DFT results

Task: estimate the DFT (r2SCAN) result for a zinc atom occupying a nickel lattice site (site 2 of 3) in Fe<sub>3</sub>Ni<sub>5</sub> (space group Cmmm) (on 1 of 20 sublattice sites).
Answer: electronic density of states near the Fermi level (within about 0.4 eV) 0.645 states/eV per atom, spin polarisation near the Fermi level -57.97 %, total spin moment per cell 47.56 Bohr magnetons and maximum atom-resolved spin moment 3.015 Bohr magnetons

Q: What does DFT (r2SCAN) give for an atomically thin sheet of ordered PtS<sub>1.5</sub>Se<sub>0.5</sub>?
A: The E<sub>vac</sub> − E<sub>VBM</sub> is 6.38 eV.

Q: What does PET-MAD-S 1.6+D3(BJ) (machine-learned potential) give for YInSe<sub>3</sub> (space group R3m)?
A: The incompressibility is 35 GPa.

Task: estimate the PET-MAD-S 1.6 (machine-learned potential) result for TaNb<sub>2</sub>Mo<sub>3</sub> (010) (space group Amm2) (9.6 Å thick film).
Answer: surface energy per unit area 3.05 J/m2

Task: estimate the DFT (PBEsol) result for Nb substituting for Ge in MnGaGe (space group P4/nmm) (1 in 8).
Answer: electronic density of states near the Fermi level (within about 0.4 eV) 0.536 states/eV per atom, spin polarisation near the Fermi level -35.63 %, total spin moment per cell 11.51 Bohr magnetons and maximum atom-resolved spin moment 2.002 Bohr magnetons

Task: estimate the SG4 result for Ba3Sr2Al5Sn (space group P-6m2) (remark: doubtful).
Answer: electronic density of states near the Fermi level (within about 0.4 eV) 0.481 states/eV per atom

Task: estimate the DFT (r2SCAN) result for spinel Yb<sub>2</sub>MnSe<sub>4</sub> (remark: 4f moments left out).
Answer: electronic density of states near the Fermi level (within about 0.4 eV) 0.004 states/eV per atom and maximum atom-resolved spin moment 4.315 Bohr magnetons

Q: What does DFT (r2SCAN) give for ordered Sn<sub>0.5</sub>Ge<sub>0.5</sub> (space group P6<sub>3</sub>/mmc)?
A: The V/N is 28.8 Å³ per atom.

Task: estimate the DFT (r2SCAN) result for La<sub>2</sub>Ni<sub>2</sub>O<sub>5</sub> (110) (space group P4<sub>2</sub>/m) (9.3 Å thick film).
Answer: surface energy per unit area 1.30 J/m2

Task: estimate the DFT (PBEsol) result for a neutral V vacancy (14-fold site) in V5GaB2 (space group I4/mcm) (32-atom cell, from the pure elements).
Answer: defect formation energy 3.41 eV

Q: What does DFT (PBEsol) give for BaSrPdAg (space group C2)?
A: The θ<sub>D</sub> from elastic constants is 173.2 K.

Q: What does hybrid DFT (HSE06) give for ordered AlAs<sub>0.2</sub>Sb<sub>0.8</sub> (100) (space group Imm2) (4.3 Å thick film)?
A: The E<sub>vac</sub> − E<sub>VBM</sub> is 5.69 eV.

Task: estimate the DFT (r2SCAN) result for Sc<sub>2</sub>HfIr<sub>2</sub> (11-20) (space group P-3m1) (8.9 Å thick film).
Answer: vacuum work function 3.78 eV

Task: estimate the hybrid DFT (HSE06) result for an arsenic atom occupying a tellurium lattice site in CdHg<sub>3</sub>Se<sub>3</sub>Te (space group R3m) (on 1 of 4 sublattice sites) (remark: doubtful).
Answer: total spin moment per cell 0.250 Bohr magnetons and maximum atom-resolved spin moment 0.040 Bohr magnetons

Task: estimate the r2SCAN+D4 result for neutral nitrogen at an interstitial site in Au<sub>6</sub>Si (space group P4/mmm) (28-atom supercell).
Answer: electronic density of states near the Fermi level (within about 0.4 eV) 0.288 states/eV per atom

Task: estimate the optPBE-vdW result for Ir<sub>4</sub>Al (100) (space group I4/m) (9.0 Å thick film).
Answer: vacuum work function 5.07 eV